DFT results

PBEsol run on Cu3PS4 (space group Pm, no. 6), +0.8% biaxial strain in the (001) plane finished: density of states within about 0.2 eV of the Fermi level = 0.387 states/eV per atom, energy relative to the unstrained cell = 0.958 meV/atom
r2SCAN run on CoRu2Ni (space group P3m1, no. 156) finished: density of states within about 0.2 eV of the Fermi level = 0.954 states/eV per atom, mean Fermi velocity = 3.553 10⁵ m/s, spin polarisation near the Fermi level = -23.49 %, largest spin moment on one atom = 1.831 μB
vdW-DF-C09 run on CoPt2NiGe4 (space group Pm, no. 6) finished: density of states within about 0.2 eV of the Fermi level = 0.371 states/eV per atom
PBE run on TiWN2 (space group P-6m2, no. 187) (remark: doubtful: the average over energy may be far from the value at the Fermi level itself, and can even change the other way) finished: density of states within about 0.2 eV of the Fermi level = 0.413 states/eV per atom
r²SCAN+SOC run on Sn7Si3 (space group Imm2, no. 44), +2% biaxial strain in the (001) plane, other dimensions held finished: density of states within about 0.2 eV of the Fermi level = 0.493 states/eV per atom
optB88-vdW run on Hg2PF (space group R3m), at 4.5 GPa finished: density of states within about 0.2 eV of the Fermi level = 0.163 states/eV per atom
rSCAN run on CsCl-type NiAl, +1.5% biaxial strain in the (111) plane, other dimensions held finished: density of states within about 0.2 eV of the Fermi level = 0.406 states/eV per atom, mean Fermi velocity = 7.201 10⁵ m/s, energy relative to the unstrained cell = 7.009 meV/atom, mean in-plane stress, positive in tension = 6.204 GPa
PBE run on face-centered cubic Ru finished: density of states within about 0.2 eV of the Fermi level = 1.056 states/eV per atom, mean Fermi velocity = 6.914 10⁵ m/s, shear modulus (Hill average) = 187.1 GPa, Young's modulus (Hill average) = 466.4 GPa, elastic constant C11 = 469.9 GPa, elastic constant C12 = 224.6 GPa; vs expt.: Ru (P63/mmc): Young's modulus = 430 GPa; Ru (hcp, P63/mmc): shear modulus = 173 GPa (298 K, annealed)
LDA run on Hf2TiRuN4 (space group Pmmm, no. 47), at 4 GPa finished: density of states within about 0.2 eV of the Fermi level = 0.473 states/eV per atom
vdW-DF run on WAsBr (space group P-6m2, no. 187), on the lattice of WPBr finished: density of states within about 0.2 eV of the Fermi level = 0.801 states/eV per atom
WC run on TaNbC2 (space group P-6m2, no. 187), +0.75% biaxial strain in the (0001) plane finished: density of states within about 0.2 eV of the Fermi level = 0.842 states/eV per atom, energy relative to the unstrained cell = 2.152 meV/atom, mean in-plane stress, positive in tension = 4.636 GPa
LDA run on CsCl-type ScAl, -1.2% biaxial strain in the (001) plane finished: density of states within about 0.2 eV of the Fermi level = 0.394 states/eV per atom, mean Fermi velocity = 4.296 10⁵ m/s, energy relative to the unstrained cell = 1.031 meV/atom, mean in-plane stress, positive in tension = -0.726 GPa
revPBE run on Nb3W2Mo (space group P3m1, no. 156) finished: density of states within about 0.2 eV of the Fermi level = 0.649 states/eV per atom
RPBE run on MnFe3Co4 (space group Cm, no. 8), +2.4% biaxial strain in the (001) plane finished: density of states within about 0.2 eV of the Fermi level = 0.797 states/eV per atom, spin polarisation near the Fermi level = -37.67 %, largest spin moment on one atom = 2.887 μB
LDA (VWN) run on MnSn2 (space group I4/mcm, no. 140), -0.75% biaxial strain in the (100) plane finished: density of states within about 0.2 eV of the Fermi level = 0.602 states/eV per atom, spin polarisation near the Fermi level = -31.68 %, largest spin moment on one atom = 2.012 μB; vs expt.: unstrained MnSn2 (tetragonal, I4/mcm): ordered moment = 2.3 μB (for Mn, neutron diffraction)
PBE run on GaSn (space group Imm2, no. 44), +2% biaxial strain in the (001) plane finished: density of states within about 0.2 eV of the Fermi level = 0.504 states/eV per atom, energy relative to the unstrained cell = 3.738 meV/atom, mean in-plane stress, positive in tension = 1.232 GPa
r2SCAN run on PbBi2RuO6 (space group Pmm2, no. 25) finished: density of states within about 0.2 eV of the Fermi level = 0.176 states/eV per atom
PBE+D3(BJ) run on AgHP2O6 (space group R32, no. 155) (remark: doubtful) finished: density of states within about 0.2 eV of the Fermi level = 0.123 states/eV per atom
PBE run on LaInGa (space group P-6m2, no. 187) finished: density of states within about 0.2 eV of the Fermi level = 0.567 states/eV per atom, mean Fermi velocity = 4.877 10⁵ m/s
PBE run on Zr2InS3 (space group P-3m1, no. 164), +1.6% biaxial strain in the (10-10) plane finished: density of states within about 0.2 eV of the Fermi level = 0.481 states/eV per atom, energy relative to the unstrained cell = 2.609 meV/atom, mean in-plane stress, positive in tension = 1.172 GPa
r2SCAN run on B33 ZrNi (space group Cmcm, no. 63), -2.4% biaxial strain in the (001) plane finished: density of states within about 0.2 eV of the Fermi level = 0.572 states/eV per atom, mean Fermi velocity = 3.319 10⁵ m/s, energy relative to the unstrained cell = 10.93 meV/atom, mean in-plane stress, positive in tension = -4.222 GPa
PBEsol run on CaPd5 (space group P6/mmm) finished: density of states within about 0.2 eV of the Fermi level = 0.835 states/eV per atom
LDA run on Hf2ZrTi2N5 (space group R3m) finished: density of states within about 0.2 eV of the Fermi level = 0.337 states/eV per atom
r2SCAN run on Co2Ni2GeSi3 (space group Pm, no. 6), on the lattice of Co2Pt2GeSi3 finished: density of states within about 0.2 eV of the Fermi level = 0.311 states/eV per atom
PBE run on Sn4SiGe5 (space group Imm2, no. 44) finished: density of states within about 0.2 eV of the Fermi level = 0.102 states/eV per atom
PBE run on GaInAsSb (space group R3m, no. 160) finished: density of states within about 0.2 eV of the Fermi level = 0.116 states/eV per atom
PBEsol run on Sn2SiGe3 (space group Imm2, no. 44), +1% biaxial strain in the (001) plane, other dimensions held finished: density of states within about 0.2 eV of the Fermi level = 0.066 states/eV per atom, energy relative to the unstrained cell = 1.949 meV/atom, mean in-plane stress, positive in tension = 1.294 GPa
GFN1-xTB (tight binding) run on Ag2I3 (space group R-3c), at 3 GPa finished: density of states within about 0.2 eV of the Fermi level = 0.872 states/eV per atom
LDA run on TiVGe2Si2 (space group F222, no. 22), +3.38% shear strain between [001] and [100] finished: density of states within about 0.2 eV of the Fermi level = 0.356 states/eV per atom
PBEsol run on Ag3In3Bi2 (space group Pm), at 1.5 GPa finished: density of states within about 0.2 eV of the Fermi level = 0.387 states/eV per atom
r²SCAN+rVV10 run on Co3Pd2Ni3 (space group Pm, no. 6) finished: density of states within about 0.2 eV of the Fermi level = 1.000 states/eV per atom, spin polarisation near the Fermi level = -71.62 %, largest spin moment on one atom = 2.082 μB
PBEsol run on hexagonal FeNiGe (remark: not the ground state) finished: density of states within about 0.2 eV of the Fermi level = 1.058 states/eV per atom, spin polarisation near the Fermi level = -52.68 %, largest spin moment on one atom = 2.075 μB